DFT results

We ran r2SCAN+D3(BJ) on the (110) surface of ZrTi₂Nb₂N₅ (space group No. 107) (8.7 Å thick film) and found that its D(E) averaged from about 0.2 eV below to about 0.2 eV above EF is 0.394 states/eV per atom. When the (10-10) surface of Y2Pt3Cu (space group P63/mmc) (9.4 Å film) is calculated with optB88-vdW, the D(E) averaged from about 0.2 eV below to about 0.2 eV above EF is 0.556 states/eV per atom.